Calculated properties

When BaGaGeF (space group P4/nmm) is calculated with PBEsol (remark: doubtful), the density of states within about 0.2 eV of the Fermi level is 0.105 states/eV per atom. We ran r2SCAN on Sr2Mo2NO5 (space group P4/mmm) and found that its density of states within about 0.2 eV of the Fermi level is 0.239 states/eV per atom. We ran r2SCAN on TiNbGe2Si2 (space group C2) (-1.6% uniaxial strain along [010]) and found that its volume is 14.9 Å³ per atom. We ran r2SCAN+rVV10 on PbGe3Se6 (space group Pm) (+6.75% shear strain between [100] and [010]) and found that its density of states within about 0.2 eV of the Fermi level is 0.306 states/eV per atom and its shear stress is 1.570 GPa. When Rh4NiPt5 (space group P3m1) (on the lattice of Rh4NiCu5) is calculated with HSE06, the calculated band gap is 0.00 eV. We ran PBEsol on Cd2SiO4 (space group Pbam) and found that its bulk modulus is 183 GPa. As measured, Cd2SiO4 (thenardite structure, Fddd) has a bulk modulus of 119.5 GPa (high-pressure structure refinement). When Zr3NbCN2 (space group Imm2) is calculated with r2SCAN (remark: doubtful), the formation energy is -1.31 eV per atom. When BeHg3S4 (space group P-43m) (at 0.5 GPa) is calculated with r2SCAN, the hole mass (harmonic mean over directions) is 0.876 m_e and the median energy of the optical transitions is 4.748 eV. We ran r2SCAN+D3(BJ) on MgTiO3 (space group P4mm) (remark: doubtful) and found that its hole mass (harmonic mean over directions) is 1.379 m_e. When Ni3C (space group P6_322) (+2.25% biaxial strain in the (10-10) plane, other dimensions held) is calculated with HSE06, the calculated band gap is 0.00 eV. We ran PBEsol on Sr5Bi2OSe (space group P4/mmm) and found that its shear modulus (Hill average) is 26.82 GPa, its Young's modulus (Hill average) is 66.22 GPa, its elastic constant C11 is 84.32 GPa, its elastic constant C12 is 19.60 GPa and its elastic constant C13 is 21.01 GPa. When ordered Sr0.5Ca0.5Mg2O3 (space group C2/m) (+1% biaxial strain in the (001) plane) is calculated with rigid-ion Morse (force field), the energy relative to the unstrained cell is 1.703 meV/atom and the mean in-plane stress, positive in tension is 2.251 GPa. We ran r2SCAN on Ir8Ni (space group I4/mmm) (remark: doubtful: two programs disagree under PBEsol) and found that its extinction coefficient at 589 nm is 5.748 and its extinction coefficient at 193 nm is 2.019. When Y2Pd4In3 (space group P-3m1) is calculated with SevenNet-l3i5 (machine-learned potential), the lowest optical phonon at the zone centre (negative if imaginary) is -34.99 cm⁻¹. We ran PBEsol on CrFe3PtNi (space group Pmm2) (at 2.5 GPa) (remark: doubtful) and found that its net magnetic moment is 0.95 μB per atom. When EuZnSbF (space group P4/nmm) (+0.75% shear strain between [001] and [100]) is calculated with r2SCAN, the density of states within about 0.2 eV of the Fermi level is 2.026 states/eV per atom, the spin polarisation near the Fermi level is 99.00 % and the largest spin moment on one atom is 6.550 μB. When TiMo2SnS8 (space group P2/m) (at 4 GPa) is calculated with GFN1-xTB (tight binding), the volume is 16.2 Å³ per atom. We ran LDA on Ti2CoRuSi2 (space group R3m) (remark: doubtful: it includes the strain energy of another functional's geometry) and found that its formation energy is -0.39 eV per atom. We ran PBEsol+D3(BJ) on CsHgN3O6 (space group R3) (-4.5% biaxial strain in the (0001) plane, other dimensions held) and found that its mean electron effective mass is 0.48 electron masses. We ran r2SCAN on Ag5Cu3 (space group Amm2) (+1.6% uniaxial strain along [010]) (remark: doubtful) and found that its energy relative to the unstrained cell is 1.053 meV/atom. We ran HSE06 on Sr3GeO (space group Pnma) (+1.2% uniaxial strain along [010]) (remark: doubtful: the k-mesh, or the interpolation on it, may be too coarse) and found that its calculated smallest direct gap is 0.810 eV. We ran PBEsol on TiZr2N (space group Immm) and found that its density of states within about 0.2 eV of the Fermi level is 0.749 states/eV per atom and its mean Fermi velocity is 2.964 10⁵ m/s. We ran PBEsol on AgPbTeF (space group P4/nmm) and found that its lowest optical phonon at the zone centre (negative if imaginary) is 38.88 cm⁻¹. When Fe2TlS2 (space group I4/mmm) is calculated with PET-OMat-S (machine-learned potential), the volume is 18.1 Å³ per atom.